Computed values

Crystal	Symmetry	System	Theory	Remark	Result
BaGe5	Imma, No. 74	(110) surface, 6.3 Å slab	rSCAN	-	density of states within about 0.2 eV of the Fermi level 0.231 states/eV per atom
ordered Ta0.5Nb0.5Ru	P2/m, No. 10	(100) surface, 13.5 Å slab	DFT-r2SCAN	-	density of states within about 0.2 eV of the Fermi level 0.511 states/eV per atom
LaAl2Ge2	P-3m1, No. 164	(11-20) surface, 6.5 Å slab	DFT-PBEsol	-	density of states within about 0.2 eV of the Fermi level 0.331 states/eV per atom
fluorite-type CoSi2	Fm-3m	(111) surface, 18.6 Å film	DFT-r2SCAN	-	density of states within about 0.2 eV of the Fermi level 0.460 states/eV per atom
cobalt monoselenide	P4/nmm, No. 129	-	DFT (LDA)	doubtful: the average over energy may be far from the value at the Fermi level itself, and can even change the other way	density of states within about 0.2 eV of the Fermi level 1.127 states/eV per atom
AuAgSn2	P-3m1	(10-10) surface, 14.9 Å film	DFT-PBEsol	-	density of states within about 0.2 eV of the Fermi level 0.413 states/eV per atom
TiPtSi2	Pmn21, No. 31	(100) surface, 4.0 Å slab	RPBE	-	density of states within about 0.2 eV of the Fermi level 0.549 states/eV per atom
InLiO	P4/mmm	(110) surface, 8.6 Å film	PW91	-	density of states within about 0.2 eV of the Fermi level 0.163 states/eV per atom
CoPtNi	P4/nmm, No. 129	-	DFT-PBE	-	density of states within about 0.2 eV of the Fermi level 1.197 states/eV per atom; spin polarisation near the Fermi level -67.02 %; largest spin moment on one atom 1.773 μB
Fe5PtNi4	Pmmm, No. 47	(110) surface, 8.4 Å slab	AM05	-	density of states within about 0.2 eV of the Fermi level 0.918 states/eV per atom; spin polarisation near the Fermi level -63.99 %; largest spin moment on one atom 2.966 μB
Co2NiSi6	I4/mmm	(100) surface, 7.6 Å film	DFT-PBEsol	-	density of states within about 0.2 eV of the Fermi level 0.528 states/eV per atom
FeB-type titanium monosilicide	-	(010) surface, 9.1 Å slab	DFT-PBE	-	density of states within about 0.2 eV of the Fermi level 0.577 states/eV per atom
PtCuO2	Pmna, No. 53	-	DFT-PBEsol	-	density of states within about 0.2 eV of the Fermi level 0.547 states/eV per atom
Co3Fe2Ni	Pmm2, No. 25	(110) surface, 8.1 Å slab	DFT-PBEsol	-	density of states within about 0.2 eV of the Fermi level 1.105 states/eV per atom; spin polarisation near the Fermi level -70.36 %; largest spin moment on one atom 2.739 μB
Si2CGe	Pmn21, No. 31	(100) surface, 11.7 Å slab	DFT-PBEsol	-	density of states within about 0.2 eV of the Fermi level 0.098 states/eV per atom
CuO	P42/mmc	(101) surface, 5.0 Å film	DFT-PBEsol	-	density of states within about 0.2 eV of the Fermi level 0.630 states/eV per atom
C49 titanium disilicide	-	(100) surface, 7.0 Å slab	DFT (LDA)	-	density of states within about 0.2 eV of the Fermi level 0.604 states/eV per atom
TiSi2-type titanium digermanide	-	(001) surface, 11.0 Å slab	DFT (LDA)	-	density of states within about 0.2 eV of the Fermi level 0.767 states/eV per atom
Os	P63/mmc	(10-11) surface, 12.5 Å film	DFT-r2SCAN	-	density of states within about 0.2 eV of the Fermi level 0.784 states/eV per atom
PdNiGe2	P21/m	(010) surface, 7.0 Å film	DFT (LDA)	-	density of states within about 0.2 eV of the Fermi level 0.477 states/eV per atom
GeSi2C2Sn	P3m1	(11-20) surface, 7.0 Å film	DFT-PBEsol	-	density of states within about 0.2 eV of the Fermi level 0.436 states/eV per atom
FeCoNi	Imm2	-	DFT-PBE	-	density of states within about 0.2 eV of the Fermi level 1.133 states/eV per atom; mean Fermi velocity 2.449 10⁵ m/s; spin polarisation near the Fermi level -72.42 %; largest spin moment on one atom 2.582 μB
AgCu2Sn	Cmcm, No. 63	(001) surface, 8.8 Å slab	DFT-PBEsol	-	density of states within about 0.2 eV of the Fermi level 0.303 states/eV per atom
1T-CrTe2	P-3m1	sheet, 5 layers	rev-vdW-DF2	-	density of states within about 0.2 eV of the Fermi level 0.538 states/eV per atom; spin polarisation near the Fermi level 51.48 %; largest spin moment on one atom 2.701 μB